Compound; System; Theory; Average interatomic distance in the bonds that stretch [angstrom]
hydroxylated α-cristobalite SiO2(101) (single silanols, 4.9 OH/nm²); band of the O-H stretch of OH bonded to Hf and Si (one mode per cell) at the reacting site before the step Hf-O-H* + SiH(NMe2)3 → Hf-O-SiH(NMe2)2* + HNMe2 (earlier: HfCl4 binds at O-H and loses Cl as HCl, then H2O replaces the grafted group's Cl with OH, releasing HCl (three times)), slab model with a cell area of 1.6 nm²; PBEsol; 0.982